Calculated properties

crystal; symmetry; case; method; remark; result
BaPaPO2; P4mm; -; r2SCAN; -; "effective hole mass parallel to the ab plane 0.56 m0; m_h* along c 2.7 m0"
AsBa2In2Sn2; No. 12; -; r2SCAN; -; D(E_F) with spin-orbit interaction 0.22 per eV per atom
Cl6GeZr; No. 12; -; HSE06; -; "computed smallest direct gap 3.35 eV; computed E_g^SOC 3.25 eV"
Ca2Ge3Ir4Zn; No. 115; -; r2SCAN; metallic, and in good metals electrons carry most of the heat; "K/G 3.12; speed of sound (longitudinal) 4.47 km s⁻¹; shear wave velocity 2.12 km s⁻¹; mean acoustic wave velocity 2.38 km s⁻¹; characteristic Debye temperature Θ 271 K; lower limit of lattice thermal conductivity 0.71 W m-1 K-1"
thallium metaniobate; No. 148; -; r²SCAN+rVV10; -; "elastic modulus c11 150 GPa; elastic modulus c12 79.3 GPa; elastic modulus c13 31.6 GPa; elastic modulus c33 30.5 GPa; elastic modulus c44 19.7 GPa; elastic modulus c14 6.2 GPa"
I6PdTc; No. 12; -; r²SCAN with spin–orbit coupling; -; "magnetocrystalline anisotropy K 1.95 MJ/m³; MCA energy 3.3 meV per magnetic atom"
C6H18Cl2MnN18O4; No. 143; -; r²SCAN+rVV10 shifted to the HSE06 gap; -; "lowest photon energy with direct absorption coefficient α_dir ≥ 1 μm⁻¹ 5.37 eV; computed onset–gap separation (E_onset − E_gap) 0.31 eV; lowest photon energy with direct absorption coefficient α_dir ≥ 10 μm⁻¹ 6.23 eV; α at 589 nm (direct transitions only) 0.00 per μm; ideal solar cell efficiency η (thickness L = 0.5 μm, direct absorption) 0.0 %"
CuGaRhTi; No. 216; -; r2SCAN; -; cell volume per atom 13.8 A^3/atom
Y2ScRh3; P4/mmm; -; r2SCAN; -; "plasma frequency 4.62 eV; root mean square (RMS) electron velocity on the Fermi surface 6.29 ×10⁵ m/s; product of resistivity and mean free path 15.6 ×10⁻¹⁶ Ω m²; minimum plasma frequency 4.45 eV; plasma frequency along the direction where it is highest 4.95 eV; electrical resistivity times electron mean free path (ρ·λ) for transport along the best axis 13.9 ×10⁻¹⁶ Ω m²"
Cl8CsGa2In; No. 147; -; r²SCAN+rVV10; -; cell volume per atom 31.0 A^3/atom
C9H14Br4; P-1; -; r²SCAN+rVV10; -; effective mass of electrons 13.00 m0
CsNiPdF6; C2; -; r²SCAN+U; -; "valence band effective density of states N_v at 300 K 8.3e+20 cm⁻³; separation of the two highest valence bands in the VBM spin channel 0.98 eV; separation of the valence-band edges of the two spin channels 0.83 eV"
Ac3AlNi2O9; No. 164; -; r²SCAN+U; -; m(Ni) 1.22 Bohr magnetons
C6H2Br2Cl3NO; No. 14; -; r²SCAN+rVV10; -; nearest-neighbour bond length d(C–Br) 1.85 angstrom
As2O2Cl6; P21/c; -; r²SCAN+rVV10; -; "elastic modulus c11 27.5 GPa; elastic modulus c12 4.9 GPa; elastic modulus c13 5.7 GPa; elastic modulus c22 17.0 GPa; elastic modulus c23 8.2 GPa; elastic modulus c33 21.7 GPa"
Sr4Se3S; P2/c; -; r²SCAN+rVV10; -; "⟨V_Bader⟩(Sr) 19.3 Å3; ⟨V_Bader⟩(Se) 40.7 Å3; ⟨V_Bader⟩(S) 37.2 Å3"
C12H8Cl2FeO4S8; No. 2; -; r²SCAN+rVV10; -; effective mass of electrons 1.70 m0
MgHf; P-3m1; -; r2SCAN; -; "CIELAB lightness L* 84; CIELAB a* 0.00; b* 4; CIE 1976 a,b chroma 4"
C2OSc8; No. 12; -; r2SCAN; -; B_0 88 GPa
AlCoIrZr; No. 216; 193Ir Mössbauer spectrum; r2SCAN; -; Ir Mössbauer isomer shift with respect to iridium metal 1.13 mm/s
Ba3Cu2HgO6; No. 123; -; r2SCAN; -; separation of the two highest valence bands in the VBM spin channel 0.00 eV
Se3V2; No. 15; -; r2SCAN; -; "plasma frequency 0.89 eV; root mean square (RMS) electron velocity on the Fermi surface 1.74 ×10⁵ m/s; product of resistivity and mean free path 118 ×10⁻¹⁶ Ω m²; minimum plasma frequency 0.70 eV; plasma frequency along the direction where it is highest 1.15 eV; electrical resistivity times electron mean free path (ρ·λ) for transport along the best axis 76.0 ×10⁻¹⁶ Ω m²"
RhSZr3; No. 63; -; r2SCAN; -; "bare Drude plasma energy 3.16 eV; lowest bare plasma energy over all polarisations 2.14 eV; lowest plasmon energy ħω_pl 17.69 eV; plasmonic FOM (−Re ε/Im ε) at 633 nm 0.08; fraction of incident sunlight absorbed by an opaque specimen 43 %; T_lum (film thickness 10 nm) 25 %"
AsSSc; No. 62; -; r2SCAN; -; "main component V_zz of the EFG tensor at Sc 2.97 ×10²¹ V/m²; Sc-site field-gradient asymmetry parameter 0.17; Sc NQCC (absolute value) 15.8 MHz; highest Sc NQR frequency 3.37 MHz; main component V_zz of the EFG tensor at As -23.0 ×10²¹ V/m²; As-site field-gradient asymmetry parameter 0.27"